Simulation summary

When Li2GeSSe2 (Imm2) is calculated with PBEsol, the formation energy per atom is -0.77 eV/atom.
We ran PBEsol on ZnHgS2 (Pmn21) and found that its formation energy per atom is -0.44 eV/atom.
We ran PBEsol on Cs3Au2Cl2Br3 (I4/mmm) and found that its formation energy per atom is -1.13 eV/atom.
We ran RPA@r²SCAN on SrK2S2 (P-3m1) and found that its formation energy per atom is -1.70 eV/atom.
When NiGe2 (Fm-3m) is calculated with SevenNet-0 (machine-learned potential), the formation energy per atom is -0.22 eV/atom.
We ran HSE06 on CaInGe (P3m1) (remark: doubtful: it includes the strain energy of another functional's geometry) and found that its formation energy per atom is -0.39 eV/atom.
When Hg2BC2 (I4/mmm) is calculated with PBEsol, the formation energy per atom is 1.26 eV/atom.
We ran MACE-MPA-0 (machine-learned potential) on YZrB4 (P6/mmm) (SL with (m, n) = (2, 2)) and found that its formation energy per atom is -0.80 eV/atom.